Simulation summary

When Nb7Mo (P4/mmm) (-0.75% biaxial strain in the (110) plane) is calculated with PET-MAD-S 1.6 (machine-learned potential), the energy relative to the unstrained structure is 0.861 meV per atom and the average in-plane stress (tensile positive) is -0.909 GPa.

When C7H5IO2 (P21) is calculated with r2SCAN+rVV10+SOC (remark: doubtful), the directionally averaged hole effective mass (harmonic mean) is 1.847 mₑ.

When Cu2In3Si2 (C2/m) is calculated with optB88-vdW (remark: doubtful), the density of states N(E) averaged over approximately E_F ± 0.2 eV is 0.341 states/eV per atom.

We ran r2SCAN on monoclinic Sc6Bi2SbS3 (#12) and found that its density of states N(E) averaged over approximately E_F ± 0.4 eV is 0.474 states/eV per atom.

We ran PBEsol on tetragonal Y2NiAl4Ge2 (#139) (-3.6% biaxial strain in the (110) plane, other dimensions held) (remark: doubtful) and found that its density of states N(E) averaged over approximately E_F ± 0.2 eV is 0.325 states/eV per atom.

We ran HSE06 on cubic ScAgZnAl (#216) and found that its K_0 is 93 GPa.

We ran PBEsol on tetragonal HfZrTi2Ni2Ru2 (#115) and found that its lowest zone-center optical phonon frequency (negative if imaginary) is 70.78 cm^-1.

We ran r2SCAN on sigma-phase Ta2Al (+1% uniaxial strain along [100], other dimensions held) and found that its mean NN distance is 2.663 Å, its shortest Al–neighbor distance in the first coordination shell is 2.684 Å and its maximum first-shell Al–neighbour separation r_max is 3.073 Å.